Crystal	Space group	Theory	Remark	Formation energy per atom [eV atom⁻¹]
La2PTe	P4/mmm	DFT (PBEsol)	-	-1.54
Ag3BiS4	I-42m, tetragonal	BEEF-vdW	-	-0.08
NaLaLiInCl6	R3	r2SCAN meta-GGA	-	-2.07
HfMoWC2	R3m, rhombohedral	HSE06 hybrid DFT	-	-0.20
MgSn2P2	Cmc21, orthorhombic	MACE-MPA-0 (machine-learned potential)	-	-0.18
K2Ca2I5Br	Amm2, orthorhombic	mBEEF	-	-1.95
Ca3Hf2ZrO9	Cmmm	r2SCAN meta-GGA	-	-3.46
YMoSi	P4/nmm	DFT (PBEsol)	-	-0.58
Sn4SiGe5	R3m, rhombohedral	r²SCAN+SOC	-	0.07
Nb4Rh4Sn3Sb	P-43m, cubic	DFT-LDA	-	-0.44
stannite Cu2HgGeTe4	-	r²SCAN+SOC	doubtful: it includes the strain energy of another functional's geometry	-0.15
ZrPtRuZn	F-43m, cubic	PET-OMat-S (machine-learned potential)	-	-0.63
B2NP	R3m, rhombohedral	SevenNet-l3i5 (machine-learned potential)	-	-0.38
ZrWSn2Se8	C2/m	r²SCAN+D3(BJ)-ATM	-	-0.63
CrCu3TeSe3	R3m, rhombohedral	r2SCAN meta-GGA	-	-0.32
RuRh4Co5	P4/mmm, tetragonal	DFT (PBEsol)	doubtful: it relaxed to a cell whose proportions differ from the given one's by over 8%	0.24
TaAl5	Cm	DFT (PBEsol)	-	-0.12
TaAu2	I4/mmm, tetragonal	DFT (PBEsol)	-	-0.02
Y2ScPt6Pd3	C2/m, monoclinic	PET-OMat-S (machine-learned potential)	-	-0.97
HfTiRuZn	I4/mmm	r2SCAN meta-GGA	-	-0.49
Zn5S2SeTe2	R3m, rhombohedral	HSE06 hybrid DFT	-	-0.75
ScRuNiGa	F-43m	HSE06 hybrid DFT	-	-0.68
Mg2Ni3As	R-3m, rhombohedral	MS-PBEl	-	-0.40
Ta3W2	I4/mmm	mBEEF	-	-0.09
Hf2CrPd	Fm-3m	RPA@r²SCAN	doubtful: it includes the strain energy of another functional's geometry	-0.20
AgAuAl2S4	I-4, tetragonal	r2SCAN meta-GGA	-	-0.83
In2AlGaB2Sb6	P1, triclinic	DFT (PBEsol)	-	0.17
Al4HfZrN4	P2/m, monoclinic	r²SCAN+rVV10	-	-1.19
NaAlP2Se6	C2	DFT-LDA	-	-0.48
CdHg3STe3	R3m, rhombohedral	r²SCAN+rVV10	-	-0.26
WGe2	P6222	SG4	-	-0.02
Hf4TeSe3	I4mm, tetragonal	r²SCAN+D3(BJ)	-	-1.11